[WC] Y4AsBiSb2 in Cmmm: computed band gap = 0.0 eV
[LDA] rhombohedral GeSeSnTe in R3m, +3% equibiaxial strain in (0001): computed band gap = 0.5 eV